Q: What does r²SCAN + Landauer transport give for the C54 TiSi2 (011) twin boundary with interstitial hydrogen (0.88 solute atoms per nm², axes named a < b < c) (remark: this method missed its lab check on pure metals' clean boundaries)?
A: The ΔRA relative to the clean boundary is -0.031 fΩ m², the specific resistance (resistance × area) is 0.792 fΩ m², the mean probability of electron backscattering at the interface is 32.6 % and the conductance per area from the Landauer formula is 0.4121 ×10¹⁵ S/m².

Task: estimate the r²SCAN+rVV10 result for a β-phase Si3N4(0001) surface carrying 6.0 fluorine atoms and 6.0 NH groups per nm² on which 2.0 nitrogen atoms per nm² have then been exchanged for 3 F apiece (periodic surface cell, 1.50 nm² in area) (remark: a rebuilt layer, which a real surface needn't reach; from a provisional projection).
Answer: ⟨ICOHP⟩ of F–Si bonds, added F bound to 1 Si -9.08 eV and average F–Si ICOBI of added F atoms coordinated to 1 Si 0.68

Q: What does rev-vdW-DF2//PBE0-D3(BJ) give for the gas-phase reaction Al(CH3CH(CH2)CH3)2Br → Al(CH3CH(CH2)CH3)2 + Br (remark: not checked against measurements)?
A: The enthalpy of reaction at 298 K is 428.8 kJ/mol.

Task: estimate the r2SCAN result for a Zn atom (bonded to 5 O; 3.76 Å from the defect) at an O vacancy holding one H (charge -1; as H on metal; the missing O was bonded to 1 In, 1 Ga and 1 Zn; nearest metals Ga at 1.9 Å, Zn at 1.9 Å, In at 2.2 Å, In at 3.5 Å and Ga at 3.5 Å) in amorphous mixed oxide of indium, gallium and zinc in the atomic proportions 2:1:2 (remark: such values missed their lab check; a learned potential made the glass; it may ionize in a larger cell; metals trap two of the electrons, and in HSE06 such forms are almost never as stable as charge +1).
Answer: C_Q (e²qQ/h) of ⁶⁷Zn -5.5 MHz and EFG tensor asymmetry 0.89

Task: estimate the r²SCAN+rVV10 result for the reaction O-H* + GaEt3 → O-GaEt2* + C2H6 (first ligand exchange) on hydroxylated bixbyite In2O3(111) surface with a bridging OH density of 3.4 nm⁻² (slab model with a 1.78 nm² lateral cell).
Answer: Ga-O bond length of the newly formed bond in the product 1.94 Å

Task: estimate the PBEsol on rescaled r²SCAN geometries result for a freestanding 0.52-nm-thick (100)-oriented thin film of AsTa (I4_1md) (3 ML, T = 300 K, I ∥ [001]) (remark: not checked against measurements).
Answer: ballistic conductance per unit width at E − EF = -0.2 eV 1.86 G₀/nm, ballistic conductance per unit width at E − EF = -0.1 eV 1.59 G₀/nm, ballistic conductance per unit width at E − EF = +0.1 eV 1.76 G₀/nm and ballistic conductance per unit width at E − EF = +0.2 eV 1.52 G₀/nm

Q: What does ωB97X-D3(BJ) give for gaseous SiCl3(NH2)⁻ (doublet, anion of: aminotrichlorosilane)?
A: The E_ZPE is 0.833 eV, the lowest normal-mode frequency (harmonic) is 103 cm-1 and the highest harmonic frequency ω_max is 3715 cm-1.

Task: estimate the transition-state theory on r²SCAN+rVV10 result for the reaction Mg-O + H2O → Mg-OH + H-O of one molecule with one Mg-O bond in amorphous phase of CaMgSi2O6 (at one 2.02 Å bond picked for a low transition state and for a low product, with the attacked Mg bonded to 5 O, and the leaving O to 1 Si, 1 Mg and 1 Ca at angles of 88° and 118° to the bond) (remark: not checked against measurements; a learned potential made the glass; other bonds change too; includes the molecule's move from another atom, where it may react more easily; the attacked bond doesn't fully break; no tunnelling or back reaction).
Answer: log10 of the attempt frequency in s⁻¹ at 25 °C, including the zero-point energy factor 14.1, log10 of the attempt frequency in s⁻¹ at 400 °C, including the zero-point energy factor 13.5 and log10 of the attempt frequency in s⁻¹ at 900 °C, including the zero-point energy factor 13.4

Task: estimate the r²SCAN+rVV10 result for the reaction HCl(g) → Cl(surface) + 1/2 H2(g) on initially unpassivated tungsten (110) surface with chlorine adsorbed to an areal density of 3.5 atoms/nm² (periodic surface cell, 0.85 nm² in area) (remark: this method missed its lab check).
Answer: integral reaction energy at this coverage, averaged from zero coverage -2.12 eV

Q: What does HISS give for the Zn-for-In substitution with H introduced near the bixbyite In2O3(001)/amorphous Al2O3 heterointerface (3.9 Å away from interface 1, within the bixbyite In2O3) (remark: one site in one model; shallow levels aren't counted)?
A: The charge state of lowest formation energy with EF at the VBM of In2O3 in the bixbyite structure is 2 e and the energetically favored defect charge for a Fermi energy at the bottom of the bixbyite In2O3 conduction band is 0.00 e.

Task: estimate the r2SCAN result for an O atom (bonded to 1 In and 2 Ga at 1.85 to 2.09 Å) in amorphous mixed oxide of indium, gallium and zinc in the atomic proportions 2:2:1 (quenched structure 6, no defects) (remark: such values missed their lab check; a learned potential made the glass).
Answer: ¹⁷O quadrupolar coupling constant C_Q 5.20 MHz and EFG tensor asymmetry 0.56

Task: estimate the r²SCAN+rVV10 result for InEt3 adsorbed on hydroxylated α-Al2O3(0001), with 15.3 bridging OH per nm² (not dissociated, surface concentration 0.73E14 cm-2).
Answer: net Bader charge of the adsorbate -0.04 e and adsorption-induced vacuum level shift 0.48 eV

Q: What does harmonic transition-state theory on RPBE//rev-vdW-DF2 give for the reaction CH3CH2CH2CH3* → CH3CH2CH2CH2* + H* on Al/Ni-terminated NiAl(110)?
A: The 300 °C reverse rate constant per site at unit coverages, log10(k/s⁻¹) is 9.0 and the log10 of the fraction of gas-phase collisions with the surface that lead to reaction at 300 °C is -18.8.

Task: estimate the r2SCAN result for a Ga atom (bonded to 4 O; 3.90 Å from the defect) at an O vacancy holding one H (charge -1; as H on metal; the missing O was bonded to 3 In and 1 Ga; nearest metals Ga at 1.3 Å, In at 1.7 Å, In at 2.6 Å, In at 2.6 Å and In at 3.7 Å) in amorphous In-Ga-O with In:Ga = 3:1 (remark: not checked against measurements; a learned potential made the glass; metals trap two of the electrons, and in HSE06 such forms are almost never as stable as charge +1; without the cell's charged background, about 0.2 eV higher per unit of positive charge; with the core hole its sign may differ).
Answer: Ga 1s binding energy shift in the initial-state approximation, relative to the Ga mean in the pristine film 0.41 eV and initial-state contribution to the Ga 1s binding energy shift, referenced to the same atom with no defect present 0.05 eV

Q: What does PBEsol ΔSCF on HSE06 geometries give for an Al atom (bonded to 4 O at 1.86 to 2.05 Å; 1.7 Å from the defect's centre; 4.1 Å into the amorphous Al2O3 from the interface at the Ga face (0001) of GaN) at an O vacancy (charge 0; 3.6 Å into the amorphous Al2O3 from the interface at the Ga face (0001) of GaN) in a stack of Al2O3 on GaN(0001) (remark: atoms' shifts narrowly missed their lab check; one small model of the interface; the glass has partly ordered; the frozen core made Al's shifts 12% off in test molecules)?
A: The Al 2p XPS peak shift toward higher binding energy from the average position inside the amorphous Al2O3 before the defect is introduced is -0.82 eV, the Al 2p ΔBE (initial-state part, ref. mean BE inside a-Al2O3 without the defect) is -0.13 eV and the Al 2p CLS, screening part (ref. mean line inside defect-free a-Al2O3) is -0.69 eV.

Task: estimate the scalar-relativistic LDA result for an isolated neutral Na–Os atom pair (head-on approach along the lowest potential curve found, at the stated c.m. energy) (remark: not checked against measurements; lacks spin-orbit coupling, which matters here).
Answer: distance of closest approach at 1 eV 1.876 Å, distance of closest approach at 3 eV 1.739 Å, distance of closest approach at 10 eV 1.490 Å, distance of closest approach at 30 eV 1.250 Å and distance of closest approach at 100 eV 0.986 Å

Task: estimate the PBE0-D3(BJ)//ωB97X-D3(BJ) result for the reaction RuH(PF3)4(g) → Ru(PF3)4(g) + H(g) (remark: not checked against measurements).
Answer: bond dissociation energy at 0 K 2.73 eV

Q: What does B2GP-PLYP-D3(BJ)//ωB97X-D3(BJ) give for gaseous CdO (name: cadmium monoxide) (remark: not checked against measurements; not a one-electron transition, so may not be a spectrum's first strong band; the neutral has a lower form)?
A: The electron affinity (vertical) is 2.03 eV.

Q: What does rev-vdW-DF2 give for the reaction Ru(EtCp)2* + O* → Ru(cyclo[C(CHCH3)CHCHCHCH])(EtCp)* + OH* on Ru(0001) (remark: this method missed its lab check; no saddle, and the path may rise further)?
A: The ΔE_max of the proposed path vs. separately adsorbed reactants is 1.47 eV.

Q: What does PBEsol give for interstitial C at the asymmetric 52.2° grain boundary (3 -4 0)/(2 -11 10) (Σ75) in bcc Mo (site ranked 133 of 140 from the most stable by a learned potential, 0.67 solute atoms per nm²) (remark: not checked against measurements)?
A: The impurity segregation energy from the most stable site in the molybdenum bulk (negative if the impurity is bound) is 0.02 eV.

Q: What does LAK on r²SCAN geometries give for a Zn atom (bonded to 4 O; 3.62 Å from the defect) at an O vacancy holding one H (charge +1; as H on metal; the missing O was bonded to 2 Ga and 1 Zn; nearest metals Ga at 1.8 Å, Zn at 2.0 Å, Ga at 2.5 Å, Zn at 3.1 Å and Ga at 3.3 Å) in amorphous Ga-Zn-O with Ga:Zn = 2:1 (remark: such values missed their lab check; a learned potential made the glass)?
A: The C_Q (e²qQ/h) of ⁶⁷Zn is 26.8 MHz.

Task: estimate the r²SCAN+rVV10 result for the reaction SiCl3* + H* → SiCl2* + HCl(g) (elimination from an adsorbed fragment; the group's Cl leaves with the other site's H, and its Si atom bonds to that site) at two bonded surface atoms (Si-SiCl3 and Si-H) on otherwise H-covered Si(110) (1.25 nm² cell).
Answer: length of the new Si-Si bond in the product 2.34 Å

Task: estimate the HSE06 result for an N dangling bond (backed by two Si) near the interface of SiO2 on Si3N4 (6.0 Å into the amorphous Si3N4 from interface 2) (remark: one site in one model; the glass itself may hold the carrier; this method missed its lab check; includes rebonding).
Answer: ΔQ between the relaxed geometries of charge states +1 and 0 6.1 amu^½ Å

Task: estimate the PBEsol + Landauer transport result for the Σ33 (225)[1-10] symmetric tilt grain boundary in fcc Cu (remark: the same calculation in r2SCAN missed its lab check; may include another fault beside the boundary; a lower structure may exist; may depend on the cell's size; the boundary changed form in its last relaxation).
Answer: specific resistance (resistance × area) 0.103 fΩ m², mean probability of electron backscattering at the interface 10.4 % and conductance per area from the Landauer formula 1.016 ×10¹⁵ S/m²

Task: estimate the rev-vdW-DF2//r²SCAN+rVV10 result for the reaction O(surface) + 2 HF(g) → 2 F(surface) + H2O(g) on fluorinated MgO(111), with 13.1 bridging F per nm², after replacing 3.3 O per nm² by 2 F each (0.92 nm² cell) (remark: not checked against measurements; a rebuilt layer, which a real surface needn't reach).
Answer: integral reaction energy at this coverage, averaged from zero coverage -1.34 eV and incremental reaction energy, averaged from 2.2 per nm² up to this coverage -2.23 eV

Task: estimate the LAK on r²SCAN geometries result for an O atom (bonded to 1 Ga and 2 Zn at 1.81 to 1.99 Å) in reduced-density amorphous InGaZnO4 (ρ = 4.75 g cm⁻³) (quenched structure 6, no defects) (remark: such values missed their lab check; a learned potential made the glass).
Answer: ¹⁷O quadrupolar coupling constant C_Q 4.88 MHz

Q: What does harmonic transition-state theory on rev-vdW-DF2 give for cyclo[CCH2CH2CHCCH2CH2CH]* + * → cyclo[CCH2CH2CHCCHCH2CH]* + H* over Ir(111) (remark: this method missed its lab check on barriers)?
A: The log10 of the rate constant of the forward reaction in s⁻¹ at 200 °C is 10.5, the log10 of the rate constant of the forward reaction in s⁻¹ at 300 °C is 11.0, the log10 of the rate constant of the forward reaction in s⁻¹ at 400 °C is 11.3 and the 300 °C reverse rate constant per site at unit coverages, log10(k/s⁻¹) is 6.6.

Task: estimate the r²SCAN+rVV10//rev-vdW-DF2 result for EtCp adsorbed on Ni/Si-terminated NiSi(111) (remark: the same calculation in rev-vdW-DF2 missed its lab check).
Answer: formation energy w.r.t. CH4(g) + H2(g) 5.80 eV

Q: What does r2SCAN give for a Si dangling bond (backed by two Si and one O) with added H near the interface of Al2O3 on Si(001) (0.6 Å into the Si from interface 1, the upper (001) face of Si against Al2O3) (remark: one site in one model; a lower structure may be missing; the same calculation in HSE06 missed its lab check)?
A: The energy of the passivation reaction with respect to free H2 molecules, for a Fermi level at the center of the Si bandgap (negative values exothermic) is -1.10 eV.

Task: estimate the transition-state theory on optB88-vdW//r²SCAN+rVV10 (no better than guessing on published processes) result for the initial uptake of isopropoxodimethylaluminium with no inhibitor on bare Cu(111) versus methylated amorphous SiO2 (a model of SiOCH), with 2.8 Si-CH3 and 1.4 OH per nm² (precursor at 10 Pa) (remark: r2SCAN+rVV10 missed its lab check on sticking probabilities; first steps on ideal surfaces, not a film's selectivity; one patch of a glass that a learned potential made; the slab may have a lower form; this approach missed its lab check on selectivity; uptake on Cu(111) may be too high; uptake on SiOCH may be too high).
Answer: log10 of the uptake rate ratio of Cu(111) to SiOCH at 150 °C -0.1 and log10 of the uptake rate ratio of Cu(111) to SiOCH at 250 °C -0.6

Q: What does LAK on r²SCAN geometries give for an H atom (neighbours Ga at 1.59 Å (which has 3 O); nearest O at 2.50 and 2.60 Å) at an O vacancy holding one H (charge 0; as H on metal; the missing O was bonded to 1 In, 1 Ga and 2 Zn; nearest metals In at 1.7 Å, In at 2.2 Å, In at 2.3 Å, Zn at 2.9 Å and Ga at 3.4 Å) in amorphous mixed oxide of indium, gallium and zinc in the atomic proportions 4:2:3 (remark: a learned potential made the glass; this form is never the stable one in HSE06)?
A: The l = 0 component of the spin population in the atom's PAW augmentation sphere is 0.001 electrons.

Task: estimate the PBE0-D3(BJ) on r²SCAN+rVV10 geometries result for the reaction C=C + HF → C(F)-CH of one molecule with one C=C bond in a-C:H with 36 at.% H (modeled as C96H54) (at one 1.35 Å bond picked as typical, with the attacked C bonded to 3 C, and the double bond's other C to 1 H and 2 C at angles of 120° and 124° to the bond) (remark: not checked against measurements; the glass is a bond-switching model).
Answer: energy of the unreacted molecule adjacent to the bond vs. the isolated molecule and guest-free glass -0.31 eV